First-principles data

formula, system, method, remark, "open-circuit LA velocity along c, v_L^D [km s⁻¹]"
wurtzite ZnO doped with 50% Cd on the cation sites, "fully relaxed Zn24Cd24O48 supercell, one special quasi-random structure", r²SCAN+rVV10, "not checked against measurements; the gap is narrow, which makes responses unsure", 5.20
B4 Al0.67Sc0.33N with 4.17% As occupancy of the anion site, "fully relaxed Al32Sc16N46As2 supercell, one special quasi-random structure", DFT-LDA, -, 8.68
wurtzite AlN doped with 8.33% Ga on the cation sites, "fully relaxed Al44Ga4N48 supercell, one special quasi-random structure", DFT-LDA, -, 10.62
"wurtzite AlN with B on 8.33% of the cation sites, with the dopants filling adjacent basal planes in turn", "stress-free, Al44B4N48 cell", r²SCAN+rVV10, -, 11.36
wurtzite Al0.75Sc0.25N with Zr on 6.25% of the cation sites and compensating vacancies on 2.08% of the cation sites, "(0001) film at -3% biaxial strain, one quasi-random Al32Sc12Zr3N48 cell", DFT-LDA, not checked against measurements, 8.78
"Zn0.67Mg0.33O (wurtzite), Al content 12.5% of cation sites, compensating cation vacancies 6.25% of cation sites", "fully relaxed Zn23Mg16Al6O48 supercell, one special quasi-random structure", r2SCAN meta-GGA, not checked against measurements, 6.69
wurtzite Al0.83Sc0.17N doped with 16.7% Gd on the cation sites, "fully relaxed Al32Sc8Gd8N48 supercell, one special quasi-random structure", DFT-LDA, -, 7.54
"AlN (wurtzite), Hf content 6.25% of cation sites, compensating cation vacancies 2.08% of cation sites", "(0001) film, in-plane biaxial strain +2%, a single quasi-random Al44Hf3N48 configuration", r2SCAN meta-GGA, not checked against measurements, 9.19
"wz-GaN:Ca,Si with 8.33% Ca and 8.33% Si as percentages of all cation sites", "(0001) film, in-plane biaxial strain -2%, a single quasi-random Ga40Ca4Si4N48 configuration", r2SCAN meta-GGA, not checked against measurements, 8.14
wurtzite ZnO doped with 8.33% Be on the cation sites, "(0001) film, in-plane biaxial strain -1%, a single quasi-random Zn44Be4O48 configuration", DFT-LDA, not checked against measurements, 6.95
wurtzite AlN with 4.17% Ca on the cation sublattice and 4.17% O on the anion sublattice, "fully relaxed Al46Ca2N46O2 supercell, one special quasi-random structure", HSE06 hybrid DFT, -, 10.73
"wz-GaN:Zn,Ti with 8.33% Zn and 8.33% Ti as percentages of all cation sites", "fully relaxed Ga40Zn4Ti4N48 supercell, one special quasi-random structure", r²SCAN+rVV10, not checked against measurements, 7.84
"wz-AlN:Zn,Ge with 8.33% Zn and 8.33% Ge as percentages of all cation sites", "fully relaxed Al40Zn4Ge4N48 supercell, one special quasi-random structure", DFT (PBEsol), -, 9.96
wurtzite AlN with Ca on 4.17% of the cation sites and Sn on 4.17% of the cation sites, "stress-free, one quasi-random Al44Ca2Sn2N48 cell", DFT (PBEsol), -, 10.03
wurtzite Al0.67Sc0.33N with Hf on 2.08% of the cation sites and C on 2.08% of the anion sites, "stress-free, one quasi-random Al31Sc16HfCN47 cell", HSE06 hybrid DFT, -, 8.49
"wurtzite AlN with Sc on 33.3% of the cation sites, with the dopants filling adjacent basal planes in turn", "stress-free, Al32Sc16N48 cell", HSE06 hybrid DFT, -, 9.39